DFT results

- Ca1 Se4 Sn3 in Pm: r2SCAN+rVV10 VB1–VB2 splitting 0.18 eV
- F6 Hg1 Rb2 in Fm-3m: r²SCAN size of the spin moment per mercury atom with spin-orbit interaction included 0.57 Bohr magnetons, size of the spin moment per fluorine atom with spin-orbit interaction included 0.23 Bohr magnetons
- Bi1 Mg2 O6 V1 in Cmcm: r²SCAN electron effective mass for density of states calculations 3.3 mₑ, Nc at 300 K 1.5e+20 cm^-3, energy separation to the next conduction band 0.22 eV, hole mass 2.7 mₑ, mdh* 4.5 mₑ, effective valence band density of states (300 K) 2.4e+20 cm^-3
- AgSb in Cmcm: r2SCAN+rVV10 spectral width of the hyperbolic regime 0.00 eV, average interband dielectric loss factor ε″ over the 800–2500 nm band 38
- CrIr in Cmmm: r²SCAN net spin moment 0.0 Bohr magnetons per atom
- K2 Mg1 Np2 S6 in C2/m: r2SCAN+rVV10 effective mass of electrons along the crystallographic a axis 2.6 mₑ
- Ag1 C2 O6 Rb2 in C2/m: r²SCAN E_hull 0.0 meV/atom, E_coh 4.82 eV atom⁻¹, ρ_calc 3.77 g/cc
- SiSF2 in Pnna: HSE06 calculated bandgap 5.3 eV
- F6 Fe1 Ti1 in Immm: r2SCAN+U shifted to the HSE06 gap real part of the refractive index for E ∥ a at 589 nm 1.79, refractive index at 589 nm for light polarized along b 1.76, refractive index nc at 589 nm 1.98
- Au1 Ga2 La2 in C2/m: r²SCAN Ga 4s electron count per atom (filled states) 1.2, occupied Ga 4s band centre relative to EF -6.07 eV, Ga 4p electron count per atom (filled states) 2.3, occupied Ga 4p band centre relative to EF -1.78 eV
- H6 Mg1 O16 S4 in P2₁/c: r2SCAN+rVV10 second-order elastic constant C11 49.3 GPa, second-order elastic constant C12 29.5 GPa, second-order elastic constant C13 8.9 GPa, second-order elastic constant C22 73.6 GPa, second-order elastic constant C23 10.6 GPa, second-order elastic constant C33 25.7 GPa
- Ta1 V8 W3 in P3m1: r²SCAN Ta 5d electron count per atom (filled states) 4.0, occupied Ta 5d band centre relative to EF -2.06 eV, V 3d electron count per atom (filled states) 4.0, occupied V 3d band centre relative to EF -1.76 eV, W 5d electron count per atom (filled states) 4.9, occupied W 5d band centre relative to EF -2.29 eV
- V8Ga2P in C2/m: r²SCAN V 3d electron count per atom (filled states) 4.0, occupied V 3d band centre relative to EF -1.55 eV, Ga 4s electron count per atom (filled states) 1.2, occupied Ga 4s band centre relative to EF -7.31 eV, Ga 4p electron count per atom (filled states) 2.7, occupied Ga 4p band centre relative to EF -2.94 eV
- Cu2 La8 Pd1 in C2/m: r²SCAN Cu NQCC (absolute value) 16.2 MHz, highest nuclear quadrupole resonance frequency of copper 9.33 MHz
- Fr2RaU2O7 in I4/mmm: r2SCAN+U E_hull 0.0 meV/atom, ρ_calc 8.72 g/cc
- As4 Cu1 La2 Ni3 in P-4m2: r²SCAN E_f -0.9 eV atom⁻¹